DFT results

PBEsol run on bulk diffusion of Ar in Rh (remark: the same calculation in r2SCAN missed its lab check) finished: Ar_Rh–V_Rh pair migration barrier = 2.48 eV